Computed values

- Al2CuRu (P4/mmm): PET-OMat-S (machine-learned potential) compression modulus 154 GPa